Calculated properties

Q: What does r2SCAN+rVV10 give for tetragonal Cs1 Ga4 Ir2 Pt2 (P4/mmm)?
A: The net moment is 0.00 μB/atom.

Task: estimate the r2SCAN+rVV10 result for orthorhombic Ba3 N1 P1 (Pnma).
Answer: net moment 0.00 μB/atom

Task: estimate the r2SCAN meta-GGA result for CaF2-type CoSi2.
Answer: net moment 0.00 μB/atom

Task: estimate the GGA-PBEsol result for Tl2Sr3Pb2F12 (C2/m).
Answer: net moment 0.00 μB/atom

Task: estimate the GGA-PBE result for cubic Ir1 Th3 (Pm-3m).
Answer: net moment 0.00 μB/atom

Task: estimate the HSE06 hybrid DFT result for CdGeO3 ilmenite (R-3).
Answer: net moment 0.00 μB/atom

Task: estimate the r2SCAN+rVV10 result for monoclinic In1 Se16 Sm7 Tl8 (C2/m) (remark: 4f moments left out).
Answer: net moment 0.00 μB/atom

Q: What does r2SCAN meta-GGA give for B1 CrN?
A: The net moment is 0.00 μB/atom.

Task: estimate the HSE06 hybrid DFT result for monoclinic O1 Pr2 Se2 (P2_1/c) (remark: 4f moments left out).
Answer: net moment 0.00 μB/atom

Task: estimate the r2SCAN meta-GGA result for monoclinic Al3 Ge2 Si1 Tc3 (C2).
Answer: net moment 0.00 μB/atom

Task: estimate the r2SCAN+rVV10 result for tetragonal As1 F6 Li1 (P4_2/m).
Answer: net moment 0.00 μB/atom

Task: estimate the r2SCAN+rVV10 result for PbMgI4 (P-3m1).
Answer: net moment 0.00 μB/atom

Task: estimate the r2SCAN+rVV10 result for La2O2Te (I4/mmm).
Answer: net moment 0.00 μB/atom

Q: What does r2SCAN+rVV10 give for ilmenite CdSnO3?
A: The net moment is 0.00 μB/atom.

Task: estimate the GGA-PBEsol result for tetragonal Re2 Si2 V1 (I4/mmm).
Answer: net moment 0.00 μB/atom

Q: What does r2SCAN+rVV10 give for orthorhombic Be1 Po1 Te1 Zn1 (Pmn2_1)?
A: The net moment is 0.00 μB/atom.